Calculations on orthorhombic Cu2LaO4S2Sb2 (space group No. 69) with r²SCAN+rVV10 yield a density of states within about 0.4 eV of the Fermi level of 0.352 states/eV per atom.